First-principles data

Ta5W3 [P4/mmm], (110) surface, 6.8 Å film by r2SCAN+SOC -> surface energy 2.98 J/m2
FeMo5Co [Amm2] by r2SCAN -> volume 14.6 Å³/atom
Pd2ZnIn [P4/mmm], neutral In vacancy (VIn), 32-atom cell by r2SCAN -> density of states within about 0.4 eV of the Fermi level 0.379 states/eV per atom
Au3Sb2 [R-3m], substitutional Pb impurity at the Sb site (PbSb), 1 in 14 by r2SCAN -> lattice constant a 4.017 Å, lattice constant c 24.23 Å, mean distance from the doped site to its 6 nearest neighbours 2.928 Å, change in volume per atom 0.592 %
InGaAs2 [R-3m], (11-20) surface, 9.6 Å film by LDA -> density of states within about 0.2 eV of the Fermi level 0.242 states/eV per atom
RbAg2Cl3, (010) slab, about 8 Å thick (on the ordered crystal's own axes), with Au for the outermost Ag by PBEsol -> mean distance to the nearest neighbour 2.631 Å, height between the outermost atoms 5.960 Å, distance from a replaced site to the nearest atom of the rest of the film 2.470 Å
Rb2PtTe2 [C2/m], Li substituting for Pt, 1 in 7 by DD-PBE0 (remark: doubtful) -> net spin moment of the cell 1 μB
GeSi5 [Cc], neutral Si vacancy (VSi) (site 2 of 5), 72-atom cell by HSE06 -> largest spin moment on one atom 0.231 μB